DFT-r2SCAN run on amorphous indium-zinc oxide (1:3 In:Zn), O atom (bonded to 4 Zn; 3.52 Å from the defect) at interstitial H (charge -1; as a hydroxyl; nearest metals Zn at 2.4 Å, Zn at 2.4 Å, In at 2.5 Å, In at 2.6 Å and Zn at 3.4 Å) (remark: such values missed their lab check; a learned potential made the glass; it may ionize in a larger cell; metals trap two of the electrons, and in HSE06 such forms are almost never as stable as charge +1) finished: quadrupole coupling C_Q of ¹⁷O = 2.53 MHz, field-gradient asymmetry η = 0.40
r2SCAN with semicore states run on amorphous InGaZnO4 (a-InGaZnO4), O atom (bonded to 4 Zn at 1.89 to 2.00 Å), defect-free, melt-quenched sample 1 (remark: such values missed their lab check; a learned potential made the glass) finished: quadrupole coupling C_Q of ¹⁷O = -2.38 MHz
rev-vdW-DF2 run on CCHCH2CHC adsorbed on the Ir(111) surface finished: net Bader charge on the adsorbate = -0.60 e, work function change on adsorption (one adsorbate per 1.03 nm²) = -0.88 eV, highest harmonic wavenumber of the adsorbate = 3033 cm-1
PBE0-D3(BJ) run on gas-phase reaction SiMe3(OEt) + H2O → SiMe2(OH)(OEt) + CH4 (remark: not checked against measurements; the barrier from the reactants' complex may be much higher) finished: activation enthalpy at 298 K (one step, from separated reactants) = 173.4 kJ/mol, activation entropy at 298 K and 1 bar (one step, from separated reactants) = -157 J/(mol K)
DFT-PBEsol run on a single Mo adatom on W(110) with Ni in a quarter of its top layer (remark: the same calculation in r2SCAN+rVV10 missed its lab check on metal adatoms; the added element's arrangement is assumed) finished: adsorption energy from the free atom (negative if bound) = -6.418 eV
transition-state theory on optB88-vdW//r2SCAN+rVV10 run on amorphous SiO2 with 4.1 OH per 100 Å² of surface, reaction O-H* + MoOF4 → O-MoOF3* + HF at a full inhibitor layer of (dimethylamino)trimethylsilane (bound by SiMe3(NMe2) + H* → SiC3H9* + C2H7N; 2.8 per nm²), less one molecule per cell,, supercell area 1.45 nm², p_gas = 10 Pa (remark: not checked against measurements; one patch of a glass that a learned potential made; the slab has a lower form; with estimated vibrations) finished: log10 of the net rate per site in s⁻¹, ignoring competing reactions (250 °C) = -1.5, log10 of the net rate per site in s⁻¹, ignoring competing reactions (400 °C) = -1.1, log10 of the net rate per site in s⁻¹, ignoring competing reactions (550 °C) = -0.9
HSE06-D3(BJ)//r2SCAN+rVV10 run on (0001) surface of β-Si3N4 terminated by NH2 (6.0 nm⁻²) and NH (6.0 nm⁻²), etch step (*N)2(*NH)SiCl + HF(g) → (*N)2(*NH)SiF + HCl(g) (HF replacing Cl), 1.50 nm² surface cell finished: calculated gap of the thin slab with its surface states (before the step) = 4.36 eV, highest occupied level of the slab (before the step, relative to vacuum) = -5.13 eV, lowest unoccupied level of the slab (before the step, relative to vacuum) = -0.77 eV, calculated gap of the thin slab with its surface states (at the transition state) = 3.78 eV, calculated gap of the thin slab with its surface states (after the step, with any gaseous product gone) = 4.30 eV, highest occupied level of the slab (after the step, with any gaseous product gone, relative to vacuum) = -5.04 eV
DFT-r2SCAN run on Sn at the symmetric (10-11)[1-210] tilt GB in Ru (hcp), Ru-site substitution, solute areal density 2.53 nm⁻² finished: shortest Sn-Ru distance = 2.65 Å, Bader charge of the Sn solute = 0.64 e, expansion normal to the boundary, relative to the clean one = 0.10 Å
DFT-HSE06 run on Si_C near the 4H-SiC(11-20)/SiO2 interface, in 4H-SiC, 2.0 Å from interface 2, site coordinated by 4 Si (remark: one site in one model; includes a wider rearrangement of the stack; not converged with the cell's size; its depth differs with its charge; this method missed its lab check) finished: transition level above valence band of 4H-SiC (+2/0) = 0.94 eV, transition level below conduction band of 4H-SiC (+2/0) = 2.19 eV, transition level above valence band of amorphous SiO2 (+2/0) = 3.06 eV, transition level below conduction band of amorphous SiO2 (+2/0) = 4.42 eV
HISS run on molecular H2 at an interstitial site in a-Ga2O3, Fermi energy at the conduction band edge, relative to gaseous H2 (remark: a learned potential made the glass; not checked against measurements) finished: standard deviation over sites beside voids of the formation energy (charge 0, where H2 stays whole) = 0.15 eV
PBE0-D3(BJ)//ωB97X-D3(BJ) run on gas-phase dissociative ionization e⁻ + TaCl3(OEt) → TaCl2(OEt)⁺ + Cl + 2 e⁻ (remark: not checked against measurements) finished: thermochemical threshold energy at 0 K = 11.07 eV
B3LYP-D4/C-PCM run on third TS in the Sc-O bond-breaking reaction between HF2⁻(aq) and the Sc2O3 model cluster Sc(OH)F(H2O)-OSc(OH)2(H2O), 3 further explicit waters, etchant at 1 mol/L, a path on which the metal first binds the new group; at this point: Sc-O breaks finished: Sc-O distance (bond to the leaving group) = 3.080 Å, magnitude of the imaginary frequency = 93 cm-1
ωB97M(2)//PBE0-D3(BJ) run on gas-phase reaction RhCl(PF3)2 + SiH4 → RhH(PF3)2 + SiH3Cl (remark: not checked against measurements) finished: reaction enthalpy at 298 K = 19.5 kJ/mol
HSE06-D3(BJ)//r2SCAN+rVV10 with a CCSD(T) cluster correction run on (2×1)-reconstructed Si(100) surface with each dimer atom capped by a single Cl, etch step (*Si)2(*SiCl)Si• + FNO(g) → (*Si)2(*SiCl)SiF + NO(g) (the dangling bond taking F from FNO), 1.18 nm² surface cell (remark: not checked against measurements) finished: reaction energy (from the separated reactants to the separated products) = -3.20 eV
optB88-vdW//r2SCAN+rVV10 run on amorphous MoO3 with an OH density of 4.1 nm⁻², as a model of native Mo oxide, reaction O-H* + MoO2Cl2 → O-MoO2Cl* + HCl at a full inhibitor layer of 3-hexyne (bound by hexyne + H* → C6H11*; 2.7 per nm²), 1.46 nm² supercell (remark: not checked against measurements; one patch of a glass that a learned potential made; the separated products may be too high) finished: reaction energy (from the separated reactants to the separated products) = 0.45 eV
r2SCAN+rVV10 run on amorphous Al2O3 with 7.2 OH per 100 Å² of surface, reaction O-H* + AlMe3 → O-AlMe2* + CH4 (AlMe3 = trimethylaluminium) at a full inhibitor layer of aniline (bound by aniline + OH* → C6H6N* + H2O; 4.5 per nm²), 1.11 nm² supercell (remark: one patch of a glass that a learned potential made; the slab has a lower form) finished: Bader charge of the reacting O atom at the transition state = -1.58 e, Bader charge of the reacting H atom at the transition state = 0.49 e, Bader charge of the reacting Al atom at the transition state = 2.41 e, Bader charge of the reacting C atom at the transition state = -0.73 e
LAK on r2SCAN geometries run on amorphous In-Zn oxide (In:Zn = 2:1), In atom (neighbours O at 2.04, 2.10, 2.12, 2.21 and 2.24 Å; nearest metal In at 3.21 Å; 3.35 Å from the defect) at an O vacancy holding two H (charge +1; as two H on metals; the missing O was bonded to 3 In and 1 Zn; nearest metals In at 2.2 Å, In at 2.2 Å, In at 2.5 Å, Zn at 2.6 Å and In at 3.3 Å) (remark: a learned potential made the glass; the structure isn't a minimum in HSE06; this form is never the stable one in HSE06) finished: net s spin on the atom (in its PAW sphere) = -0.001 electrons, net p spin on the atom (in its PAW sphere) = 0.003 electrons, net d spin on the atom (in its PAW sphere) = 0.002 electrons
r2SCAN+rVV10 run on freestanding anatase (I41/amd) TiO2 (112) slab with 6 cation layers, per face and per 29 Å² cell: 1 O exchanged, each for 2 F (remark: not checked against measurements; the k-mesh can miss a band edge) finished: ionisation energy (mean of both faces) = 8.75 eV, electron affinity (mean of both faces) = 6.00 eV, calculated band gap (counting any surface states) = 2.76 eV
r2SCAN + T-matrix and Boltzmann transport run on Ge, substitutional Be dopant, charge state -2, free-carrier scattering neglected (remark: this method missed its lab check on dopants that give free carriers) finished: lattice thermal conductivity at 300 K (1e17 defects/cm³) = 60.4 W/(m K), lattice thermal conductivity at 300 K (1e18 defects/cm³) = 60.2 W/(m K), lattice thermal conductivity at 300 K (1e19 defects/cm³) = 58.3 W/(m K), lattice thermal conductivity at 300 K (1e20 defects/cm³) = 47.0 W/(m K), lattice thermal conductivity at 300 K (1e21 defects/cm³) = 23.5 W/(m K)
TASK on r2SCAN+rVV10 geometries run on As-doped 2H-MoTe2 (P63/mmc) with 2.08% of Te sites substituted (5.4×10²⁰ cm⁻³), layered crystal in bulk form, neutral dopant superlattice, r2SCAN+rVV10 cell parameters of the undoped host, SOC excluded (remark: not checked against measurements; the sampled k-points may miss some valleys) finished: Fermi level below the valence band edge (undoped host with as many holes in jellium) = 0.131 eV
PBEsol on r2SCAN+rVV10 geometries run on T-phase (P42/nmc) HfO2 (100) film with 8 layers of metal ions and vacuum on both sides, reference cell for hkl: 3.6 × 3.6 × 5.2 Å, adsorbate loading per face: 1 NH3 per 37 Å² (remark: not checked against measurements) finished: energy of the crystal that it was cut from relative to the bulk monoclinic (P21/c) phase = 134.8 meV per cation
r2SCAN+rVV10 run on clean (110) facet of Mo, reaction Hf(OtBu)4 → Hf(OtBu)3* + OtBu* (Hf(OtBu)4 = tetrakis(tert-butoxo)hafnium), 1.54 nm² supercell finished: Hf-O distance at the transition state (a bond that the reaction breaks) = 3.28 Å, lower bound on the transition state's imaginary frequency = 104 cm-1, zero-point correction to the transition-state energy (relative to the separated reactants) = -0.09 eV
TASK on r2SCAN geometries run on 3C-SiC (F-43m) with Bi on 1.56% of the Si sites (7.6×10²⁰ cm⁻³), periodic array of neutral dopants, at the undoped r2SCAN lattice, no spin-orbit coupling (remark: not checked against measurements) finished: shift of the valence band edge on doping (aligned at the host's cores) = -0.031 eV, spectral weight kept by the valence band edge = 98 %, share of the valence band edge on Bi = 0.6 %, shift of the conduction band edge on doping (aligned at the host's cores) = -0.034 eV, spectral weight kept by the conduction band edge = 98 %, share of the conduction band edge on Bi = 2.9 %
PBEsol on r2SCAN+rVV10 geometries run on Ruddlesden-Popper Sr3Ti2O7 with 2 Pb for Sr in 2 formula units, lowest arrangement found, stress-free, space group P-1, the ideal Ruddlesden-Popper cell's axes a ≤ b (remark: this method missed its lab check) finished: optical permittivity along a = 6.42, optical permittivity along b = 6.20, optical permittivity along c = 6.11
r2SCAN with semicore states run on amorphous In2O3 (a-In2O3), O atom (bonded to 4 In at 2.06 to 2.22 Å), defect-free, melt-quenched sample 2 (remark: such values missed their lab check; a learned potential made the glass) finished: quadrupole coupling C_Q of ¹⁷O = -2.56 MHz
LAK on r2SCAN geometries run on Si3Ge (P-4m2) with P on 3.12% of the Ge sites (3.8×10²⁰ cm⁻³), ordered alloy, periodic array of neutral dopants, at the undoped r2SCAN lattice, no spin-orbit coupling (remark: the same calculation in HSE06 missed its lab check; the sampled k-points may miss some valleys) finished: Fermi level above the valence band edge = 1.149 eV, optical effective mass of the electrons = 0.450 m_e, unscreened plasma energy = 1.08 eV
scalar-relativistic r2SCAN run on an isolated pair of neutral N and Mn atoms, lowest electronic state found, spin-unrestricted finished: net number of unpaired spins (0.9 Å apart) = 2, net number of unpaired spins (1 Å apart) = 2, net number of unpaired spins (1.1 Å apart) = 2, net number of unpaired spins (1.2 Å apart) = 2, net number of unpaired spins (1.3 Å apart) = 2, net number of unpaired spins (1.4 Å apart) = 4
DFT-r2SCAN run on monoclinic O2Zr, F atom occupying an O lattice site, net charge +1, at the O lattice position having 3 Zr atoms 2.05 to 2.16 Å away (remark: such values missed their lab check) finished: initial-state O 1s binding-energy shift from the perfect crystal (one atom 2.5 Å from the defect's centre) = 0.31 eV, initial-state O 1s binding-energy shift from the perfect crystal (one atom 2.6 Å from the defect's centre) = 0.22 eV, initial-state O 1s binding-energy shift from the perfect crystal (one atom 2.7 Å from the defect's centre) = 0.20 eV, initial-state O 1s binding-energy shift from the perfect crystal (mean over 3 atoms 2.8 Å from the defect's centre) = 0.21 eV, initial-state O 1s binding-energy shift from the perfect crystal (mean over 2 atoms 2.9 Å from the defect's centre) = 0.20 eV, initial-state O 1s binding-energy shift from the perfect crystal (one atom 3.0 Å from the defect's centre) = 0.20 eV
harmonic transition-state theory on RPBE//rev-vdW-DF2 run on reaction Ru(chd)(CO)3* → Ru(CO)3* + chd* on Ru/Si-terminated CsCl-type RuSi(110), chd: 1,3-cyclohexadiene (remark: the path may rise further; only an estimate, as no saddle converged; the reactant is unbound in this method, so this means little) finished: log10 of the forward rate constant in s⁻¹ (200 °C) = 5.3, log10 of the forward rate constant in s⁻¹ (300 °C) = 6.5, log10 of the forward rate constant in s⁻¹ (400 °C) = 7.3
ωB97M-V//r2SCAN+rVV10 run on NH3 on OH/H-terminated AlN(10-10), one OH per top Al and one H per top N, molecularly adsorbed at 1.08 per nm² (remark: not checked against measurements; the surface is metastable, as it has a lower form) finished: adsorption energy (negative if bound) = -0.45 eV
RPBE//rev-vdW-DF2 run on elementary step *SiH2Br → *SiHBr + *H on the Si/Ti-terminated (131) facet of TiSi2 (C54 structure, a < b < c) (remark: not checked against measurements) finished: reaction energy (each species adsorbed separately) = -0.24 eV
ωB97X-D3(BJ) run on gaseous Ta(HCOO)I4 finished: dipole moment = 0.98 D